Simulation summary

| crystal | symmetry | system | theory | remark | surface energy per unit area [J/m²] |
|---|---|---|---|---|---|
| digallium pentatelluride | I4/m, no. 87 | (100)-oriented surface | r2SCAN+rVV10 | - | 0.33 |
| Lu₂Zr₂O₇ | C2/m, no. 12 | (110)-oriented surface | DFT (r2SCAN) | - | 1.31 |
| Li₆O(AsO₄)Cl | F-43m, no. 216 | (110)-oriented surface | DFT (r2SCAN) | - | 0.63 |
| LiBaMgAlSiN₄ | P4₂, no. 77 | (101)-oriented surface | r2SCAN+rVV10 | may be polar | 1.54 |
| Ca₃GaO | Pm-3m, no. 221 | (211)-oriented surface | DFT-PBEsol | - | 0.90 |
| SrW₆O₁₂ | R-3, no. 148 | (3-1-21)-oriented surface | DFT (r2SCAN) | perhaps lowered by a distortion | 1.36 |
| CaAuH | Cmcm, no. 63 | (021)-oriented surface | DFT (r2SCAN) | - | 0.57 |
| AlVO(PO₄) | C2/c, no. 15 | (111)-oriented surface | DFT (r2SCAN) | may be polar | 1.40 |